Simulation summary

crystal & symmetry & system & theory & average electron effective mass [m0] \\
\hline
alpha′-Ga$_2$S$_3$ & Cc, #9 & +3.38% [001]/[010] shear strain & GLLB-SC & 0.30 \\